Simulation summary

trigonal Hf4Bi2AsP (P-3m1), neutral Hf interstitial, cell size N_atoms = 32; M11-L; electronic density of states near the Fermi level (within about 0.4 eV): 0.389 states/eV per atom
Pt5Al3 (Pbam), Ag substituting for Pt (next to 5 Al and 7 Pt), 1 in 20; r²SCAN; energy of substitution: 1.33 eV